{"formula": "4H-SiC", "sg": "#186", "case": "F replacing C adjacent to Sc replacing Si, 4H polytype, charge +1, spin 1/2, on the hexagonal site of C and the quasi-cubic site of Si, about Cs symmetry, nucleus: F with 2 Si at 1.88 to 1.89 Å and 1 Sc at 2.12 Å, part of the defect, 2.66 Å from the atom with the most spin", "xc": "HSE06", "remark": "in a test radical the isotropic part was over 25% off the all-electron value", "principal value of A(¹⁹F) with the smallest magnitude [MHz]": 737, "¹⁹F principal hyperfine coupling constant (intermediate in magnitude) [MHz]": 741, "principal value of A(¹⁹F) with the largest magnitude [MHz]": 979, "core spin-polarization component of the ¹⁹F isotropic HFCC [MHz]": -40.3}